Crystal; Symmetry; Functional; Total magnetic moment per atom [Bohr magnetons per atom]
Li2Al3SbO8; R-3m; r²SCAN; 0.00
AcPaO4; I41/a; r²SCAN; 0.00
PtBe; P63/mmc; GGA-PBE; 0.00
ThRu2Be3; P6/mmm; r²SCAN; 0.07
elpasolite Cs2KInF6; Fm-3m; r²SCAN; 0.00
RbCu2I3; Cmcm; r2SCAN+rVV10; 0.00
NpRu2Si2; I4/mmm; r²SCAN; 0.00
AcGaGe; I41md; GGA-PBEsol; 0.00
α-CdSO4; Pmn21; GGA-PBE; 0.00
YMgIn; P-62m; GGA-PBE; 0.00
BaCu4S3; P4/mmm; r²SCAN; 0.00
SrPt2Si2; P4/nmm; r²SCAN; 0.00